With rev-vdW-DF2, we obtain for the reaction Al(CH3)2(Cp)* → Al(CH3)2* + (Cp)* on Al-terminated NiAl(100) (remark: this method missed its lab check; an adsorbate's ring lies on the surface, and has nearly left its metal; no saddle was found on the path) a ΔE_max of the proposed path vs. adsorbed reactant of 0.18 eV.
Calculations on the dissociation of adsorbed IrCl(CO)3 into adsorbed Ir(CO)3 and adsorbed Cl on the Si-terminated (011) surface of IrSi (b < a < c setting) precovered with 7.6 Si per nm² (1.57 nm² cell) with optB88-vdW//rev-vdW-DF2 (remark: the same calculation in rev-vdW-DF2 missed its lab check on clean surfaces' barriers; an adsorbed state may be short-lived; it may split as it lands; no saddle, as the path falls straight to the products; the top lies below the separated reactants or products) yield a ΔE_max of the proposed path vs. adsorbed reactant of -0.06 eV.
With r2SCAN+rVV10//rev-vdW-DF2, we obtain for dissociation of adsorbed H2 into 2 adsorbed H on Rh(211) precovered with 2.2 MeCp per nm² (1.78 nm² cell) (remark: the same calculation in rev-vdW-DF2 missed its lab check on clean surfaces' barriers; an adsorbed state may be short-lived; it may split as it lands; no saddle, as the path falls straight to the products; the slab's lower magnetic state isn't used) a ΔE_max of the proposed path vs. adsorbed reactant of 0.02 eV.
Calculations on the dissociation of adsorbed SiI2N(CH3)2 into adsorbed SiIN(CH3)2 and I on Si/Ti-terminated C54 TiSi2(131) (a < b < c setting) with rev-vdW-DF2 (remark: this method missed its lab check; an adsorbate has partly split; no saddle was found on the path) yield a ΔE_max of the proposed path vs. adsorbed reactant of 0.00 eV.
With r2SCAN+rVV10//rev-vdW-DF2, we obtain for the reaction SiH4* → SiH3* + H* on Si-terminated CoSi2(111) precovered with 5.4 Co per nm² (1.12 nm² cell) (remark: the same calculation in rev-vdW-DF2 missed its lab check on clean surfaces' barriers; may include the slab's own magnetism; an adsorbed state may be short-lived; it may split as it lands; no saddle was found on the path; the top lies below the separated reactants or products) a ΔE_max of the proposed path vs. adsorbed reactant of -0.15 eV.
With r2SCAN+rVV10//rev-vdW-DF2, we obtain for CoH(PF3)4* → Co(PF3)4* + H* on a CoSi(100) slab (Co/Si-terminated) with a preadsorbed H coverage of 10.2 nm⁻² (1.56 nm² cell) (remark: the same calculation in rev-vdW-DF2 missed its lab check on clean surfaces' barriers; the barrier may be too high, as the path starts above the reactants' lowest state; no saddle, and the path may rise further; the slab's lower magnetic state isn't used) a ΔE_max of the proposed path vs. adsorbed reactant of 0.59 eV and an apparent barrier along the proposed path, referenced to the gas-phase reactant of -0.07 eV.
With optB88-vdW//rev-vdW-DF2, we obtain for Ni(CH2CHCH2)2* → Ni(CH2CHCH2)* + CH2CHCH2* on N(CH3)2-precovered (2.6 nm⁻²) Ni/Si-terminated NiSi(111) (1.16 nm² cell) (remark: the same calculation in rev-vdW-DF2 missed its lab check on clean surfaces' barriers; the layer rearranges into a higher form than its reference, and a lower one may exist; no saddle was found on the path) a ΔE_max of the proposed path vs. adsorbed reactant of 0.40 eV.
With r2SCAN+rVV10//rev-vdW-DF2, we obtain for NbF5* ⟶ NbF4* + F* on a 13.7 nm⁻² F-precovered, Si-terminated NbSi2(10-12) surface (1.53 nm² cell) (remark: the same calculation in rev-vdW-DF2 missed its lab check on clean surfaces' barriers; the surface itself rearranges; an adsorbed state may be short-lived; it may split as it lands; the layer rearranges into a higher form than its reference, and a lower one may exist; may include a further rebuilding of the surface; no saddle, and the path may rise further) a ΔE_max of the proposed path vs. adsorbed reactant of 2.24 eV.